With r²SCAN, we obtain for Co₃Ni₂Cu₈ [R3̄m, rhombohedral] an incompressibility of 181 GPa.
With r²SCAN, we obtain for NdHfAl₂ [R3̄m, rhombohedral] a crystal density of 7.16 g/cm3, an E_compound − E_competing phases of 37 meV atom⁻¹ and a DOS at the Fermi level of 0.51 per eV per atom.
Calculations on Cu2RhTiO6 [P21] with r²SCAN yield a maximum local magnetic moment of 0.60 μ_B, a μ_0M_s of 0.02 T, an unsigned degree of spin polarisation at E_F of 9 % and an energy of the lowest non-ferromagnetic order relative to the ferromagnetic state of -41 meV per magnetic atom.
Calculations on Al2S3 [Pbcn] with r²SCAN yield a theoretical minimum direct band gap of 3.35 eV. As measured, Al2S3 (P61) has a band gap of 4.1 eV.
Calculations on CaNF [C2] with r²SCAN yield a magnetization M of 0.00 Bohr magnetons per atom.
With r²SCAN, we obtain for SrW₂O₇ [P1̄, triclinic] a theoretical minimum direct band gap of 2.62 eV.
With r2SCAN+U, we obtain for Cr₅O₉ [C2/c, monoclinic] a maximum local magnetic moment of 2.28 μ_B, a μ_0M_s of 1.03 T, an unsigned degree of spin polarisation at E_F of 100 % and an energy of the lowest non-ferromagnetic order relative to the ferromagnetic state of 23 meV per magnetic atom.
Calculations on Ga3Ge2 [P21/m] with r²SCAN yield a crystal density of 5.54 g/cm3, an E_compound − E_competing phases of 63 meV atom⁻¹, an E_coh of 3.19 eV/atom and a DOS at the Fermi level of 0.11 per eV per atom.